Simulation summary

| Compound | Symmetry | Theory | Result |
|---|---|---|---|
| FeCuLa2O6 | P21/c | r2SCAN+U | mean Bader charge (La) 2.16 e; mean Bader charge (Cu) 1.35 e; mean Bader charge (Fe) 1.90 e; mean Bader charge (O) -1.26 e |
| Sc4Si2C | C2/m | r²SCAN | mean Bader charge (Sc) 1.48 e; mean Bader charge (Si) -1.79 e; mean Bader charge (C) -2.33 e |
| Pu2C2Br | C2/c | r²SCAN | mean Bader charge (Pu) 1.54 e; mean Bader charge (C) -1.15 e; mean Bader charge (Br) -0.78 e |
| BaPt3 | R-3m | r²SCAN | mean Bader charge (Ba) 1.40 e; mean Bader charge (Pt) -0.47 e |
| K2NaSbCl6 | P21/c | r2SCAN+rVV10 | mean Bader charge (K) 0.87 e; mean Bader charge (Na) 0.88 e; mean Bader charge (Sb) 1.71 e; mean Bader charge (Cl) -0.72 e |
| Pb2Ga(SeO3)2BrF2 | P21 | r²SCAN | mean Bader charge (Pb) 1.47 e; mean Bader charge (Ga) 2.13 e; mean Bader charge (Se) 2.07 e; mean Bader charge (Br) -0.63 e; mean Bader charge (O) -1.16 e; mean Bader charge (F) -0.79 e |
| CuPd2Sr2 | Immm | r²SCAN | mean Bader charge (Sr) 1.30 e; mean Bader charge (Pd) -1.09 e; mean Bader charge (Cu) -0.42 e |
| ReO2F3 | P21/c | r2SCAN+rVV10 | mean Bader charge (Re) 3.19 e; mean Bader charge (O) -0.67 e; mean Bader charge (F) -0.62 e |
| PdTl2ICl3 | Amm2 | r2SCAN+rVV10 | mean Bader charge (Tl) 0.73 e; mean Bader charge (Pd) 0.52 e; mean Bader charge (I) -0.29 e; mean Bader charge (Cl) -0.56 e |
| C12H8CuN2O4 | Cc | r2SCAN+rVV10 | mean Bader charge (N) -1.31 e; mean Bader charge (H) 0.11 e; mean Bader charge (Cu) 1.20 e; mean Bader charge (C) 0.46 e; mean Bader charge (O) -1.24 e |
| HfSr2Cl8 | C2/m | r2SCAN+rVV10 | mean Bader charge (Sr) 1.66 e; mean Bader charge (Hf) 2.50 e; mean Bader charge (Cl) -0.73 e |
| Cu2Ge | P-62m | r²SCAN | mean Bader charge (Cu) 0.10 e; mean Bader charge (Ge) -0.19 e |
| Ca2CoH5 | I4mm | r²SCAN | mean Bader charge (Ca) 1.45 e; mean Bader charge (Co) -0.20 e; mean Bader charge (H) -0.54 e |
| stenonite (Sr2AlCO3F5) | - | r²SCAN | mean Bader charge (Sr) 1.73 e; mean Bader charge (Al) 2.63 e; mean Bader charge (C) 2.37 e; mean Bader charge (O) -1.36 e; mean Bader charge (F) -0.88 e |
| Zn7Ru | Fm-3m | r²SCAN | mean Bader charge (Ru) -0.57 e; mean Bader charge (Zn) 0.08 e |
| Zn2CsAsH2 | Cmcm | r²SCAN | mean Bader charge (Cs) 0.80 e; mean Bader charge (Zn) 0.59 e; mean Bader charge (As) -1.05 e; mean Bader charge (H) -0.46 e |
| RuYbSr2O6 | P21/c | r²SCAN | mean Bader charge (Sr) 1.62 e; mean Bader charge (Yb) 2.11 e; mean Bader charge (Ru) 2.15 e; mean Bader charge (O) -1.25 e |
| Al3Ir2NiTi2Zr | Amm2 | r²SCAN | mean Bader charge (Zr) 1.57 e; mean Bader charge (Ti) 1.47 e; mean Bader charge (Ni) -3.05 e; mean Bader charge (Ir) -2.92 e; mean Bader charge (Al) 1.46 e |
| GaPt6Ba2As | R-3m | r²SCAN | mean Bader charge (Ba) 1.39 e; mean Bader charge (Pt) -0.60 e; mean Bader charge (Ga) 0.73 e; mean Bader charge (As) 0.11 e |
| PuSc2S4 | Cmcm | r²SCAN | mean Bader charge (Sc) 1.82 e; mean Bader charge (Pu) 1.68 e; mean Bader charge (S) -1.33 e |
| AlZnAsS | R3m | r²SCAN | mean Bader charge (Zn) 0.87 e; mean Bader charge (Al) 2.17 e; mean Bader charge (As) -1.83 e; mean Bader charge (S) -1.20 e |
| Pt5RhY2 | Pbam | r²SCAN | mean Bader charge (Y) 1.78 e; mean Bader charge (Rh) -0.31 e; mean Bader charge (Pt) -0.65 e |
| CrTlTe2 | P-3m1 | r2SCAN+rVV10 | mean Bader charge (Tl) 0.45 e; mean Bader charge (Cr) 1.01 e; mean Bader charge (Te) -0.73 e |
| In2Rh3Mn | Cmmm | r²SCAN | mean Bader charge (Mn) 0.85 e; mean Bader charge (Rh) -0.73 e; mean Bader charge (In) 0.67 e |